Simulation summary

Crystal & System & Theory & Remark & Result \\
\hline
S occupying Mo sites at the coincidence-lattice interface of tetragonal MoSi2(110) against N-terminated TiN(111) & solute at the most compressed of the Mo sites, 0.71 nm² of interface per solute, matching 4:9 surface unit cells, rotated 0.1°, TiN at 0.9% and 0.6% strain & DFT-r2SCAN & not checked against measurements; an idealized interface, with no sites tried inside the TiN; the solute relaxes over 1 Å off that site & segregation energy E_seg (zero: solute substituting in bulk MoSi2, negative: bound) -3.00 eV \\
MoSi2 (C11b), (114)[1-10] symmetric tilt GB, Sb on Si site & 1 solute atom per 0.81 nm² & DFT-r2SCAN & not checked against measurements & min E_seg vs. substitutional solute in bulk MoSi2 (E_seg < 0: segregation favored) -0.97 eV \\
B substituting for Si at the metastable form of the coincidence interface of tetragonal MoSi2(110) with O-terminated α-quartz SiO2(0001) & solute coverage 1 atom per 1.59 nm², 9:7 coincidence cell, 19° rotation, SiO2 strained 4.4% and 4% & DFT-r2SCAN & not checked against measurements; an idealized interface, with no sites tried inside the SiO2; the partner has distorted; the clean interface may be only metastable; the host has moments that may be an artifact; the solute relaxes over 1 Å off that site & min E_seg vs. substitutional solute in bulk MoSi2 (E_seg < 0: segregation favored) -1.21 eV \\
S occupying Mo sites at the coincidence-lattice interface of tetragonal MoSi2(110) against Ta-terminated TaN(0001) (WC structure) & solute coverage 1 atom per 0.71 nm², 4:9 coincidence cell, 0.1° rotation, TaN strained 2.8% and 2.5% & RPBE & not checked against measurements; an idealized interface, with no sites tried inside the TaN; the solute relaxes over 1 Å off that site & min E_seg vs. substitutional solute in bulk MoSi2 (E_seg < 0: segregation favored) -3.04 eV \\
Cl substituting for Si at the coincidence interface of tetragonal MoSi2(110) with β-Si3N4(0001) & solute coverage 1 atom per 0.53 nm², 3:1 coincidence cell, 29.9° rotation, Si3N4 strained 3.1% and 2.8% & RPBE & not checked against measurements; an idealized interface, with no sites tried inside the Si3N4 & min E_seg vs. substitutional solute in bulk MoSi2 (E_seg < 0: segregation favored) -2.93 eV \\
P substituting for Si at the coincidence interface of tetragonal MoSi2(110) with Si-terminated 3C-SiC(111) & solute coverage 1 atom per 0.71 nm², 4:9 coincidence cell, 0.1° rotation, SiC strained -2% and -2.3% & RPBE & not checked against measurements; an idealized interface, with no sites tried inside the SiC & min E_seg vs. substitutional solute in bulk MoSi2 (E_seg < 0: segregation favored) -0.64 eV \\